First-principles data

Compound, Symmetry, Case, Theory, Mean distance to the nearest neighbour [Å], Distance between the film's outermost nuclei [Å], Shortest distance between two atoms [Å]
ScCu2Al intermetallic, Fm-3m, "(110)-oriented surface, 4.3-Å-thick slab", r²SCAN, 2.533, 2.691, 2.495
MoPt3, Pmmm, "(110) surface, 4.5 Å film", r²SCAN, 2.627, 2.283, 2.500